DFT results

1. PtZrHfS₆ (P3m1, #156), +2.25% (0001) biaxial strain, out-of-plane dimension fixed: HSE06+D3(BJ) computed energy band gap 1.16 eV
2. NiTiP (P6̄m2, #187): HISS density of states within about 0.2 eV of the Fermi energy 0.497 states/eV per atom, mean Fermi velocity ⟨vF⟩ 3.857 10⁵ m/s
3. LaScSi₂ (Amm2, #38): r²SCAN λ 0.384, mean free path of electrons at room temperature 4.028 nm
4. La₄Zn₄Ge₂InSn (Imm2, #44): r²SCAN E_f -0.68 eV/atom
5. SnInLaY (F4̄3m, #216): BEEF-vdW E_f -0.55 eV/atom
6. Al₄GaN₂P₃ (I4̄m2, #119), under biaxial strain of -0.8% in the (001) plane: r²SCAN strain energy 1.135 meV per atom, average of the two in-plane principal stresses (tension taken as positive) -1.455 GPa
7. CuMg₂Sr (R3m, #160): r2SCAN+SOC cell volume per atom 27.2 Å3/atom
8. Al₃CuRh₂W₂ (P4mm, #99): HSE density of states within about 0.2 eV of the Fermi energy 0.383 states/eV per atom
9. YAgTe2 (P212121): r²SCAN cell volume per atom 30.1 Å3/atom
10. ThCr2Si2-type Rh₂BaAs₂: TM density of states within about 0.2 eV of the Fermi energy 0.631 states/eV per atom
11. BaGaBi (P3m1): LDA cell volume per atom 31.6 Å3/atom
12. Ga₄InAlP₄Sb₂ (C2, #5): optB88-vdW (remark: doubtful: it includes the strain energy of another functional's geometry) E_f -0.28 eV/atom